Calculated properties

* ordered Ga0.5Al0.5P in P-4m2, +1% equibiaxial strain in (001): GGA-PBE lowest optical phonon at the zone centre (negative if imaginary) 125.2 cm⁻¹, mean electronic relative permittivity 9.408, long-wavelength refractive index (mean over directions) 3.067
* 2H-WSe2 in P6_3/mmc, -1.6% axial strain in the [1-100] direction: GFN1-xTB (tight binding) lowest optical phonon at the zone centre (negative if imaginary) 23.34 cm⁻¹
* Cu3Cl2Br in I4/mmm: PET-OMAD-S (machine-learned potential) lowest optical phonon at the zone centre (negative if imaginary) -79.32 cm⁻¹
* InGaPAs in Pmm2, -1.5% biaxial strain in the (001) plane: MACE-MPA-0+D3(BJ) (machine-learned potential) lowest optical phonon at the zone centre (negative if imaginary) 65.34 cm⁻¹
* Ge2Si in Imm2, at 4 GPa: GGA-PBEsol lowest optical phonon at the zone centre (negative if imaginary) 76.15 cm⁻¹
* cubic WO3, -4.5% axial strain in the [001] direction: GGA-PBE lowest optical phonon at the zone centre (negative if imaginary) -356.1 cm⁻¹
* ordered In0.25Ga0.75Te0.5Se0.5 in P3m1: PBE+D3(BJ) lowest optical phonon at the zone centre (negative if imaginary) 20.04 cm⁻¹
* NbZrCrN3 in I4mm: SevenNet-0 (machine-learned potential) (remark: not the ground state) lowest optical phonon at the zone centre (negative if imaginary) 72.87 cm⁻¹
* BaTiO2S in Pm: GGA-PBE lowest optical phonon at the zone centre (negative if imaginary) 94.61 cm⁻¹, mean electronic relative permittivity 6.010, long-wavelength refractive index (mean over directions) 2.451
* RuFeTe4 in P2/m: LDA lowest optical phonon at the zone centre (negative if imaginary) 108.6 cm⁻¹
* ordered Hf0.5Ti0.5S2 in P2_1/m: r²SCAN lowest optical phonon at the zone centre (negative if imaginary) 60.64 cm⁻¹
* CdHg3Se4 in P-43m, -0.5% biaxial strain in the (001) plane: LDA lowest optical phonon at the zone centre (negative if imaginary) 17.30 cm⁻¹
* ZnAl2O4 spinel in Fd-3m, +1.5% equibiaxial strain in (001): GGA-PBE lowest optical phonon at the zone centre (negative if imaginary) 179.6 cm⁻¹, mean electronic relative permittivity 3.479, long-wavelength refractive index (mean over directions) 1.865, birefringence (extraordinary less ordinary index) -0.013 [lab value: unstrained ZnAl2O4 (gahnite, Fd-3m): refractive index = 1.82 (at 589 nm, natural mineral)]
* ZnSnO3 in Ibam: MACE-MPA-0 (machine-learned potential) lowest optical phonon at the zone centre (negative if imaginary) -98.54 cm⁻¹
* Na2Be3S4 in P-6m2: GGA-PBEsol lowest optical phonon at the zone centre (negative if imaginary) 45.99 cm⁻¹, mean electronic relative permittivity 3.840, long-wavelength refractive index (mean over directions) 1.960, birefringence (extraordinary less ordinary index) -0.335
* BiInGa2O6 in P-3m1: MACE-MPA-0 (machine-learned potential) lowest optical phonon at the zone centre (negative if imaginary) 62.67 cm⁻¹